Simulation summary

Crystal	Case	Method	Remark	W 4f7/2 binding energy (referenced to the Fermi level, calibrated to one measured line) [eV]	W 4f7/2 CLS relative to the substrate component [eV]	W 4f7/2 initial-state shift vs. the substrate line [eV]	W 4f7/2 final-state shift vs. the substrate line [eV]
pristine W(110)	surface W atom (bonded to 10 W, and to Si of the adsorbate; level with the adsorbate-free surface's top heavy atom) beside reacted SiHCl3 (split into Cl2HSi (on W) and Cl (on W)), adsorption density 0.88 nm⁻²	r2SCAN ΔSCF on r2SCAN+rVV10 geometries	its lab check passed, but had no case like this; other products may be lower	31.22	-0.17	-0.02	-0.15